HfZrO4 [Cmmm], Pt on Hf's site by DD-RSH-CAM (remark: spin-orbit coupling matters here, and is left out; less sure for a partly filled d or f shell) -> transition level above valence band (+2/0) 1.40 eV, transition level below conduction band (+2/0) 5.12 eV, transition level above valence band (-2/-4) 4.79 eV, transition level below conduction band (-2/-4) 1.73 eV
CuAu-ordered GaAlAs2 [P-4m2], Nb on Al's site, an ordered alloy by DD-RSH-CAM (remark: less sure for a partly filled d or f shell; a charge may not be stable) -> transition level above valence band (+2/+1) 0.04 eV, transition level below conduction band (+2/+1) 1.97 eV
4H-carborundum [P63mc], carbon vacancy paired with nitrogen replacing carbon, h and k C sites, moment 0 μB for q = +3 and 1 μB for q = +2, metastable structure for q = +2 by DFT (r2SCAN) (remark: the pair isn't bound at some charges; this method missed its lab check) -> transition level above valence band (+3/+2) 0.71 eV, transition level below conduction band (+3/+2) 1.89 eV
elemental silicon, native silicon interstitial, total magnetic moment 0 μB for q = 0 and 1 μB for q = -1 by HISS (remark: this method missed its lab check) -> transition level above valence band (0/-1) 1.36 eV, transition level below conduction band (0/-1) 0.06 eV